Calculations on Ir_{Al} in α-Al₂O₃ (charge +2, spin 1, about C1 symmetry, nucleus: Ir with 6 O at 1.87 to 1.98 Å, part of the defect and with the most spin) with r2SCAN on HSE06 geometries (remark: transition-metal guests' couplings missed their lab check; the orbital term is left out, and may be large; the isotropic part lacks core polarization; in a test radical the isotropic part was over 25% off the all-electron value) yield an anisotropic ¹⁹³Ir hyperfine constant b (A∥ = a + 2b) of 9.39 MHz.